We ran vdW-DF2 on IrNi2Cu2 [Imm2] and found that its net spin moment is 0.00 μ_B/atom.